formula & symmetry & system & method & remark & E$_f$ [eV] \\
\hline
Hf6PtIn2 & P-62m & neutral Hf vacancy (14-fold site), 27-atom cell, from the pure elements & SevenNet-0 (machine-learned potential) & - & 2.11 \\
CaB2NbO6 & R-3 & neutral B interstitial, 40-atom cell, from the pure elements & DFT (r2SCAN) & - & 1.52 \\
PdAu$_{12}$Ag$_3$ & P4/mmm, no. 123 & neutral interstitial H (H$_{i}$), 32-atom supercell, referenced to the pure elements & PET-MAD-S 1.6 (machine-learned potential) & - & 0.58 \\
Rh$_5$NiAl$_4$ & P4/mmm, no. 123 & neutral missing Rh atom (V$_{Rh}$) (site 1 of 3), 40-atom supercell, referenced to the pure elements & DFT (r2SCAN) & - & 2.65 \\
In$_8$P$_3$As$_4$Sb & R3m, no. 160 & neutral interstitial Cu (Cu$_{i}$), 48-atom supercell, referenced to the pure elements & DFT-PBEsol & - & 1.46 \\
Nb2Cr & I4/mmm & neutral Nb-on-Cr antisite, 27-atom cell, Cr-rich & MACE-MPA-0 (machine-learned potential) & - & 0.00 \\
Au$_3$Ag$_2$In & P-6m2, no. 187 & neutral In-on-Ag antisite (In$_{Ag}$), 24-atom supercell, referenced to the pure elements & MS-PBEl & doubtful: it includes the strain energy of another functional's geometry & -0.25 \\
Ca$_2$Mg$_3$Ga & R-3m, no. 166 & neutral Ga-on-Mg antisite (Ga$_{Mg}$), 24-atom supercell, referenced to the pure elements & AM05 & doubtful: it includes the strain energy of another functional's geometry & -0.58 \\
LaSe2 & C2/m & neutral Cu interstitial, 24-atom cell, Se-rich & r2SCAN+SOC & doubtful: it includes the strain energy of another functional's geometry & 1.98 \\
Ba2Pt4NiGe3 & P-4m2 & neutral Pt vacancy (site 2 of 3), 30-atom cell, from the pure elements & MACE-MPA-0 (machine-learned potential) & - & 1.17 \\
SrAu$_{10}$Zn$_2$ & P-1, no. 2 & neutral missing Au atom (V$_{Au}$) (site 3 of 6), 26-atom supercell, referenced to the pure elements & DFT (LDA) & doubtful: it includes the strain energy of another functional's geometry & 1.76 \\
In$_2$Ga$_2$P$_3$As & P1, no. 1 & neutral In-on-Ga antisite (In$_{Ga}$) (site 4 of 4), 32-atom supercell, referenced to the pure elements & DFT (LDA) & doubtful: it includes the strain energy of another functional's geometry & 0.24 \\
Ni$_6$InSb & P-6m2, no. 187 & neutral missing Ni atom (V$_{Ni}$) (site 2 of 2), 24-atom supercell, referenced to the pure elements & PET-OMat-S (machine-learned potential) & - & 0.71 \\
Pb$_2$Ti$_4$O$_9$F$_2$ & C2/m, no. 12 & neutral missing O atom (V$_{O}$) (site 4 of 5), 34-atom supercell, referenced to the pure elements & DFT (r2SCAN) & - & 5.72 \\
GdAl2Si2 & P-3m1 & neutral Si vacancy, 30-atom cell, from the pure elements & DFT-PBEsol & - & 1.89 \\
RbBeCl$_3$ & Cmc2$_1$, no. 36 & neutral missing Be atom (V$_{Be}$), 30-atom supercell, referenced to the pure elements & SevenNet-l3i5 (machine-learned potential) & - & 5.16 \\
BaLaPd2As2 & P-3m1 & neutral O interstitial, 24-atom cell, from the pure elements & DFT (r2SCAN) & - & -2.50 \\
Ba$_3$Sr$_3$As$_4$P$_2$ & P-62m, no. 189 & neutral interstitial Cu (Cu$_{i}$), 36-atom supercell, referenced to the pure elements & SCAN+rVV10 & doubtful: it includes the strain energy of another functional's geometry & 1.75 \\
TiMnO$_4$ & Cccm, no. 66 & neutral missing Mn atom (V$_{Mn}$), 36-atom supercell, referenced to the pure elements & r2SCAN+rVV10 & doubtful: it includes the strain energy of another functional's geometry & 9.51 \\
Ba3Hf2ZrO9 & P-3m1 & neutral Ba vacancy (site 1 of 2), 45-atom cell, from the pure elements & SevenNet-0 (machine-learned potential) & - & 7.65 \\
Pd$_3$NiSe$_4$ & P4$_2$/m, no. 84 & neutral missing Se atom (V$_{Se}$), 32-atom supercell, referenced to the pure elements & DFT-PBEsol & - & 3.04 \\
LaNiAl$_4$Ge$_2$ & R-3m, no. 166 & neutral missing La atom (V$_{La}$), 32-atom supercell, referenced to the pure elements & PET-OMAD-S (machine-learned potential) & - & 3.76 \\
Sc$_2$Bi$_3$SbTe$_9$ & P1, no. 1 & neutral missing Bi atom (V$_{Bi}$) (site 3 of 3), 30-atom supercell, referenced to the pure elements & r2SCAN+D3(BJ)-ATM & - & 2.46 \\
SrMg$_6$In$_6$ & C2/m, no. 12 & neutral missing Mg atom (V$_{Mg}$) (site 2 of 3), 26-atom supercell, referenced to the pure elements & hybrid DFT (HSE06) & doubtful: it includes the strain energy of another functional's geometry & 0.69 \\